Simulation summary

* AlCuIrHf [F$\bar{4}$3m], zirconium on the hafnium site, 1 in 8: PET-OMAD-S (machine-learned potential) substitutional energy 0.0 eV
* L12 Co$_3$Ta [Pm$\bar{3}$m], gallium on the tantalum site, 1 in 8: r2SCAN substitutional energy 1.1 eV
* TaHfCN [P3m1], boron on the carbon site, 1 in 9: r2SCAN+rVV10 substitutional energy 1.0 eV
* ZnGaInO$_4$ [R3m], bromine on the oxygen site (next to 3 Ga), 1 in 28: mBEEF (remark: doubtful: it includes the strain energy of another functional's geometry) substitutional energy 6.3 eV
* ScFe6Ga6 [C2/m], Hg substituting for Ga (site 2 of 3), 1 in 12: r2SCAN substitutional energy 1.5 eV
* NaKC$_2$ [Pnma], cesium on the potassium site, 1 in 8: PBEsol substitutional energy 0.3 eV
* Nb$_6$TaTi [Amm2], manganese on the niobium site (site 2 of 4), 1 in 24: PBEsol substitutional energy 0.1 eV
* In$_3$Rh$_2$Sc$_3$ [P$\bar{6}$2m], ruthenium on the rhodium site, 1 in 6: HSE06 substitutional energy 1.2 eV
* Al$_2$CaSi$_2$ [P6$_3$/mmc], lead on the silicon site, 1 in 12: PBEsol substitutional energy 0.8 eV
* TaTe$_4$ [C2/c], scandium on the tantalum site, 1 in 6: PBEsol (remark: doubtful) substitutional energy -1.9 eV
* Sn$_3$Nb$_{10}$Ta$_2$As [Pmmm], magnesium on the tin site (next to 10 Nb and 2 Ta), 1 in 6: HSE06 substitutional energy 2.2 eV
* WMo2S3Se3 [P3m1], V substituting for Mo (next to 3 S and 3 Se), 1 in 8: rVV10 substitutional energy -0.1 eV
* Ni$_2$La$_2$GeSi [P4mm], copper on the silicon site, 1 in 4: optB88-vdW (remark: doubtful: it includes the strain energy of another functional's geometry) substitutional energy 1.3 eV
* InGa2AlAs4 [Pmm2], Fe substituting for Ga (site 1 of 2), 1 in 8: r2SCAN substitutional energy 1.6 eV
* NiPt$_3$La$_2$Si$_4$ [C222], germanium on the silicon site (site 2 of 3), 1 in 12: r2SCAN+SOC (remark: doubtful: it includes the strain energy of another functional's geometry) substitutional energy 0.5 eV
* Cu$_2$AgPS$_4$ [Pmn2$_1$], antimony on the sulfur site (site 1 of 3), 1 in 16: vdW-DF2 (remark: doubtful: it includes the strain energy of another functional's geometry) substitutional energy 2.0 eV
* L12 Pt3Sn [Pm-3m], Al substituting for Pt, 1 in 24: N12 substitutional energy -0.4 eV
* Na [Im$\bar{3}$m], substitutional bismuth impurity, 1 in 32: LDA (remark: doubtful: it includes the strain energy of another functional's geometry) substitutional energy -1.3 eV
* Al$_4$NiIr$_2$Ru [P4mm], silver on the iridium site (14-fold site), 1 in 8: HSE06 substitutional energy 3.0 eV
* Zr2Cu2P3 [P-1], As substituting for P (next to 4 Cu and 3 Zr), 1 in 12: MACE-MPA-0 (machine-learned potential) substitutional energy 0.6 eV
* ZrSe$_3$ [P2$_1$/m], germanium on the selenium site (site 2 of 3), 1 in 24: r2SCAN+rVV10 substitutional energy 1.4 eV
* VTi$_6$Sb$_2$ [P$\bar{6}$2m], lead on the antimony site, 1 in 6: SCAN+rVV10 substitutional energy 0.9 eV
* Co$_{21}$Mn$_2$B$_6$ [Fm$\bar{3}$m], gallium on the boron site, 1 in 6: r2SCAN+rVV10 (remark: doubtful: it includes the strain energy of another functional's geometry) substitutional energy 2.4 eV
* AlAgY [P31m], nickel on the silver site (next to 6 Al and 3 Y), 1 in 9: LDA (remark: doubtful: it includes the strain energy of another functional's geometry) substitutional energy -0.5 eV